{"compound": "Np3AgRb2O12", "space_group": "R-3m", "method": "r2SCAN shifted to the HSE06 gap", "long-wavelength index of refraction": 2.17, "ε_inf": 4.70, "refractive index at a wavelength of 589 nm": 2.33, "optical birefringence (λ → ∞)": 0.066, "589 nm birefringence": 0.152, "direct absorption onset at α = 1 μm⁻¹ [eV]": 2.69}
{"compound": "CuLaTe2", "space_group": "P2_1/c", "method": "r2SCAN+rVV10", "hole eff. mass (10° from [10−1]) [m0]": 0.59, "hole effective mass along the b axis [m0]": 0.65, "hole eff. mass (2° from [101]) [m0]": 0.84}
{"compound": "Ru4HfY3", "space_group": "R-3m", "method": "r²SCAN", "product of resistivity and electron mean free path along the least favourable axis [×10⁻¹⁶ Ω m²]": 10.7}
{"compound": "GaNiY", "space_group": "Pnma", "method": "r²SCAN", "real relative permittivity (n² − k²) at 633 nm": -3.3, "Im(ε) at 633 nm": 18}
{"compound": "PtNi2Sc8", "space_group": "C2/m", "method": "r²SCAN", "normalized volume derivative of the magnetic moment, (V/M)(dM/dV)": 0.70, "bulk modulus B [GPa]": 83.5}
{"compound": "GaRhZr6", "space_group": "R-3", "method": "r²SCAN", "450 nm reflectance [%]": 57, "550 nm reflectance [%]": 66, "633 nm reflectance [%]": 67, "650 nm reflectance [%]": 67}
{"compound": "AlAuCu2", "space_group": "I4/mmm", "method": "r²SCAN", "partial DOS of Cu 3d states at EF per eV and Cu atom": 0.087, "partial DOS of Au 5d states at EF per eV and Au atom": 0.058, "partial DOS of Al 3p states at EF per eV and Al atom": 0.37}
{"compound": "In16Ni3Y4", "space_group": "P4/mmm", "method": "r²SCAN", "electronic DOS at the Fermi energy [per eV per atom]": 0.36}
{"compound": "AlMnPt2", "space_group": "P4/mmm", "method": "r²SCAN", "colour parameter L*": 79, "CIELAB red-green coordinate a*": 2, "colour coordinate b*": 2, "colour coordinate C* (CIELAB)": 3}
{"compound": "K2PtAs2", "space_group": "Cmcm", "method": "r2SCAN+rVV10 shifted to the HSE06 gap", "calculated offset of the absorption onset above the band gap [eV]": 0.61, "direct absorption onset at α = 10 μm⁻¹ [eV]": 1.85, "direct contribution to the absorption coefficient at 589 nm [per μm]": 27, "ideal solar cell efficiency η (thickness L = 0.5 μm, direct absorption) [%]": 17.7}
{"compound": "Au2La3N", "space_group": "C2/c", "method": "r²SCAN", "real relative permittivity (n² − k²) at 633 nm": -1.4, "Im(ε) at 633 nm": 8.9}
{"compound": "AuPt4Mg5", "space_group": "P4/mmm", "method": "r²SCAN", "colour parameter L*": 86, "CIELAB red-green coordinate a*": 0.00, "colour coordinate b*": 3, "colour coordinate C* (CIELAB)": 3}